First-principles data

1. Ga3Al2P3Sb2 (Cm, No. 8): r²SCAN+D3(BJ)+SOC theoretical largest Eg near the Fermi energy 0.675 eV, theoretical energy gap between occupied and unoccupied states 0.675 eV
2. Zr3N4 (R-3m, No. 166): HSE06 theoretical largest Eg near the Fermi energy 1.935 eV, theoretical energy gap between occupied and unoccupied states 1.935 eV [experimental value: Zr3N4 (cubic Th3P4 type, I-43d): band gap 1.6 eV (direct; spectroscopy combined with theory, soft X-ray spectroscopy)]